When monoclinic Al5 Co1 Cu3 in P2/m (at 2 gigapascals) is calculated with PW91, the magnetic moment per atom is 0.04 μB/atom.
When trigonal Co6 Cu1 in P3̄m1 is calculated with DFT (LDA), the magnetic moment per atom is 1.31 μB/atom.
We ran PW91 on CaMn4O8 in R-3m (-1% biaxial strain in the (0001) plane) and found that its magnetic moment per atom is 0.77 μB/atom.
When cubic In1 Ti1 in Pm3̄m (lattice fixed to that of HfIn) is calculated with DFT-r2SCAN, the magnetic moment per atom is 0.65 μB/atom.
We ran DFT-PBEsol on tetragonal Co1 Hf1 Ni1 Si2 in I4̄m2 (uniaxial strain ε = -0.5% along [110]) and found that its magnetic moment per atom is 0.05 μB/atom.
We ran SCAN on Li3Fe3PdO8 in R-3m and found that its magnetic moment per atom is 1.00 μB/atom.
We ran PW91 on tetragonal Ba1 Fe2 O6 Ti1 in P4/mmm and found that its magnetic moment per atom is 0.64 μB/atom.
We ran DFT-PBEsol on tetragonal As1 Fe4 P1 in P4mm (under biaxial strain of +1.2% in the (001) plane) and found that its magnetic moment per atom is 0.00 μB/atom.
When RbTl2CrO3 in Pnma is calculated with PBE+U, the magnetic moment per atom is 0.42 μB/atom.
When tetragonal Co3 Fe1 La4 Si4 in I4̄2m is calculated with PW91, the magnetic moment per atom is 0.03 μB/atom.
We ran LAK on cubic Ba2 Mn1 Mo1 O6 in Fm3̄m (at 4.5 gigapascals) and found that its magnetic moment per atom is 0.46 μB/atom.
When trigonal Re1 Se3 Ta1 Te1 in P3m1 is calculated with r2SCAN+rVV10, the magnetic moment per atom is 0.12 μB/atom.
We ran DFT-PBE on cubic Co1 Fe1 Pt2 in Fm3̄m (remark: not the ground state) and found that its magnetic moment per atom is 1.43 μB/atom.
When monoclinic Ba1 Cr2 O7 Y2 in C2/m is calculated with PBE+U, the magnetic moment per atom is 0.00 μB/atom.
When cubic Al1 Co1 Mn1 Zr1 in F4̄3m is calculated with DFT-PBE, the magnetic moment per atom is 0.24 μB/atom.
When a 2D sheet of cobalt dichloride is calculated with PW91, the magnetic moment per atom is 1.00 μB/atom.